PBEsol+DMFT gives Sc substituting for Fe (next to 4 Fe and 4 Ge) in Fe2CoGe in F-43m (1 in 16) a largest persistent d-electron local moment in the paramagnet of 2.449 μB and a maximum instantaneous local moment of a d shell of 2.675 μB.
HSE06+D3(BJ) predicts that monoclinic HfPt2Se3Te3 in Cm has a calculated maximum gap around the Fermi energy of 0.314 eV and a calculated HOMO-LUMO energy gap ΔEHL of 0.314 eV.
DFT (r2SCAN) predicts that the (11-20) surface of Ba2SrAg in R3m (9.0 Å film) has an average nearest-neighbor distance of 3.514 Å, an extent of the slab's atomic coordinates along the surface normal of 7.324 Å and a minimum nearest-neighbour distance of 3.131 Å.
DFT (PBEsol) gives V_Ba[0] (8-fold site) in rhombohedral barium nickel oxide (Ba6Ni5O15) in R32 (26-atom supercell, referenced to the pure elements) a formation energy of 6.59 eV.